Task: estimate the EAM (force field) result for CoAg<sub>2</sub>Cu [P4/mmm].
Answer: bulk modulus B<sub>0</sub> 135 GPa

Q: What does DFT (PBEsol) give for AgNaCdSiS<sub>4</sub> [I-4] (in the unit cell of AgCuCdSiS<sub>4</sub>) (remark: without LO-TO splitting)?
A: The highest optical phonon frequency at Γ is 546 1/cm.

Q: What does r2SCAN meta-GGA give for CaMg<sub>2</sub>Ni<sub>2</sub> [I4/mmm]?
A: The ab-plane electron-phonon resistivity at 300 K is 15.14 uOhm cm, the c-axis electron-phonon resistivity at 300 K is 7.613 uOhm cm, the electron-phonon coupling constant λ is 0.224 and the average distance an electron travels between collisions at 300 K is 13.10 nm.

Q: What does HSE06 hybrid DFT give for Sn<sub>4</sub>GeSe<sub>5</sub> [I4]?
A: The calculated E<sub>g</sub>^dir is 0.617 eV.

Task: estimate the r2SCAN meta-GGA result for RuPt<sub>3</sub>Ni<sub>2</sub> [P3m1].
Answer: frequency of the lowest Γ-point optical mode (negative values denote imaginary frequencies) 35.51 1/cm

Q: What does DD-r2SCANH give for Rb<sub>2</sub>CaMgSb<sub>2</sub> [P-4m2]?
A: The calculated band-gap energy is 2.32 eV.

Q: What does r2SCAN meta-GGA give for CsLiTeO<sub>4</sub> [F-43m] (remark: doubtful)?
A: The hole effective mass (harmonic mean over directions) is 2.527 mₑ.

Q: What does PET-OMAD-S (machine-learned potential) give for calcite-type magnesium carbonate?
A: The elastic stiffness c44 is 57.27 GPa, the Hill-averaged Poisson ratio is 0.230, the longitudinal sound speed in the polycrystalline material is 8.299 km/s, the transverse sound velocity v<sub>t</sub> of the polycrystalline aggregate is 4.913 km/s and the Debye temperature Θ<sub>D</sub> from the average sound velocity is 770.2 K.
Experimentally, it has a C44 of 54.8 GPa (magnesite, 298 K), a Poisson's ratio of 0.251 (calcite type, 298 K, Hill average from measured single-crystal stiffnesses, ultrasonic pulse), a longitudinal speed of sound of 8.2 km/s (magnesite), a transverse speed of sound of 4.75 km/s (magnesite) and a Debye temperature of 746.8 K (single crystal, 298 K, from elastic constants, Hill average from single-crystal elastic constants, ultrasonic pulse).

Q: What does HSE06 hybrid DFT give for Ag<sub>4</sub>Au<sub>2</sub>TaNbS<sub>8</sub> [P-4m2] ((001)-plane biaxial strain: -3%) (remark: without LO-TO splitting)?
A: The highest optical phonon frequency at Γ is 403 1/cm.

Task: estimate the HISS result for Fr6H2BrCl3 [Cm] (-3% biaxial strain in the (100) plane).
Answer: calculated band-gap energy 3.96 eV

Task: estimate the r2SCAN+D3(BJ) result for Ti3S3Se2Te [R3] (at 2 GPa).
Answer: DOS near E<sub>F</sub> (about ±0.2 eV) 0.260 states/eV per atom

Task: estimate the HSE06 hybrid DFT result for Ag<sub>2</sub>LiRhH<sub>6</sub> [Fm-3m].
Answer: calculated band-gap energy 3.16 eV